gas-phase dissociative ionization e⁻ + Rh(iPr-amd) → Rh + iPr-amd⁺ (rearranged) + 2 e⁻, iPr-amd: N,N'-diisopropylacetamidinato
functional: ωB97M-V//ωB97X-D3(BJ)
remark: not checked against measurements; a ground state's spin is unsure; spin-contaminated; an atom's spin-orbit lowering may be too small
thermodynamic energy threshold E_thr at 0 K: 8.66 eV